With r²SCAN, we obtain for BaSrGa2Si2 in P63/mmc an average Bader volume per Ba atom of 28.6 Å3, an average Bader volume per Sr atom of 20.1 Å3, an average Bader volume per Ga atom of 23.9 Å3 and an average Bader volume per Si atom of 27.5 Å3.
With r²SCAN, we obtain for Ca₆Si₂NF in Fm3̄m a second-order elastic constant C11 of 122 GPa, a second-order elastic constant C12 of 22.1 GPa and a second-order elastic constant C44 of 45.6 GPa.
With r²SCAN, we obtain for PdZnIn in Cmcm a worst-axis ρ_0λ of 17.5 ×10⁻¹⁶ Ω m².
Calculations on Ba₄SnSb₄ in P4₂/nmc with r2SCAN+rVV10 yield a second-order elastic constant C11 of 54.1 GPa, a second-order elastic constant C12 of 29.0 GPa, a second-order elastic constant C13 of 18.0 GPa, a second-order elastic constant C33 of 58.1 GPa, a second-order elastic constant C44 of 12.3 GPa and a second-order elastic constant C66 of 28.0 GPa.
With r²SCAN, we obtain for hollandite KIr₄O₈ in C2/m a highest spin moment in any atom-centred sphere of 0.31 Bohr magnetons.
Calculations on Pt₃Cu₂Zn₄ in C2/m with r²SCAN yield a PDOS(E_F) of platinum 5d orbitals per eV per atom of Pt of 0.25, a PDOS(E_F) of copper 3d orbitals per eV per atom of Cu of 0.098 and a PDOS(E_F) of zinc 3d orbitals per eV per atom of Zn of 0.009.
Calculations on LaY₂Pt in Cmcm with r²SCAN yield an average Bader volume per La atom of 32.0 Å3, an average Bader volume per Y atom of 24.1 Å3 and an average Bader volume per Pt atom of 38.0 Å3.
Calculations on Cu₆Au₂Ge in P2/m with r²SCAN yield a density of states at the Fermi level with spin-orbit coupling of 0.30 per eV per atom.
Calculations on RbKMnCl₆ in P312 with r2SCAN+U+rVV10 yield a cell volume per atom of 31.5 A^3/atom.
Calculations on Sr₃In(BO₃)₃ in R3̄ with r²SCAN yield a second-order elastic constant C15 of 10.9 GPa.
With r²SCAN, we obtain for V₃Fe₄Ga in R3̄m a minimum V–Fe interatomic distance of 2.45 Å and a minimum Fe–Ga interatomic distance of 2.57 Å.
Calculations on HgPdSe₂ in C2/m with r2SCAN+rVV10 yield a convex hull distance ΔE_hull of 35 meV/atom, a cohesive energy of 2.96 eV atom⁻¹, a mass per unit volume of 8.32 g/cm^3 and a formation energy per atom including spin-orbit coupling of -0.312 eV atom⁻¹.
With r²SCAN, we obtain for SrCd in Pm3̄m a volume-normalized absorption cross section of a small nanosphere in water (400–700 nm) of 39 μm²/μm³ and a volume-normalized absorption cross section of a small nanosphere in water (700–1350 nm) of 9.3 μm²/μm³.
With r²SCAN, we obtain for La₆Ir₃Au in P2₁/m a worst-axis ρ_0λ of 51.9 ×10⁻¹⁶ Ω m².
With r2SCAN+rVV10, we obtain for Rb₂TcBr₄Cl₂ in I4/mmm a m*_DOS (electrons) of 3.4 m_e, an effective DOS N_c (T = 300 K) of 1.6e+20 cm⁻³, a separation between the lowest conduction band and the next one of the same spin of 0.03 eV, a hole eff. mass of 1.4 m_e, a hole DOS effective mass of 3.0 m_e and a N_V (300 K) of 1.3e+20 cm⁻³.
Calculations on HgZnTe2 in P-4m2 with r2SCAN+rVV10 yield a mean Bader effective charge Q_B of Hg of 0.16 e, a mean Bader effective charge Q_B of Zn of 0.60 e and a mean Bader effective charge Q_B of Te of -0.38 e.
Calculations on MgAgAu₂Zn₂ in P3̄m1 with r²SCAN yield a calculated E_gap of 0.00 eV.
With r²SCAN, we obtain for β-niobium subcarbide a volume-normalized absorption cross section of a small nanosphere in water (400–700 nm) of 12 μm²/μm³ and a volume-normalized absorption cross section of a small nanosphere in water (700–1350 nm) of 4.7 μm²/μm³.
Calculations on Tl₂HgNpBr₈ in P2/m with r2SCAN+rVV10 yield an abs(m_spin) on Np (SOC) of 2.83 Bohr magnetons and a total spin moment M_spin with spin–orbit coupling (SOC) of 2.88 μB per formula unit.
Calculations on Ni₂In₂Ga in Immm with r²SCAN yield a Drude plasma energy ħΩ_p of 6.28 eV, a root-mean-square Fermi velocity of 7.78 ×10⁵ m/s, an interconnect figure of merit ρλ of 10.8 ×10⁻¹⁶ Ω m², a lowest plasma frequency ω_p of 5.31 eV, a largest intraband plasma frequency of 7.50 eV and a resistivity scaling figure of merit ρλ for the best axis of 8.13 ×10⁻¹⁶ Ω m².
With r²SCAN, we obtain for Nb2Co2AlSb in I-42d an EFG tensor eigenvalue V_zz for Sb of 2.90 ×10²¹ V/m², a (V_xx − V_yy)/V_zz at the Sb site of 0.00, a Sb quadrupolar coupling constant C_Q (absolute value) of 38.1 MHz and a frequency of the uppermost Sb NQR line of 11.4 MHz.
Calculations on Y₆Ru₅Pt in Immm with r²SCAN yield an Y 4d orbital occupancy per atom of 2.0, an Y 4d-band center vs. E_F (occupied states) of -1.94 eV, a Ru 4d orbital occupancy per atom of 7.5, a Ru 4d-band center vs. E_F (occupied states) of -1.45 eV, a Pt 5d orbital occupancy per atom of 9.0 and a Pt 5d-band center vs. E_F (occupied states) of -3.47 eV.
Calculations on lanthanum nickel manganese oxide (La₂NiMnO₆) in C2/m with HSE06 yield a calculated minimum vertical gap between the valence and conduction bands of 3.35 eV.
With r2SCAN+U, we obtain for YCrO3 in Pnma a mean Cr spin magnetic moment including the spin polarization it induces of 3 Bohr magnetons.